| crystal | system | functional | N(E) within ~0.2 eV of E_F [states/eV per atom] |
|---|---|---|---|
| EuGe2-type calcium disilicide(112̄0) surface | t_film = 11.6 Å | DFT-PBEsol | 0.257 |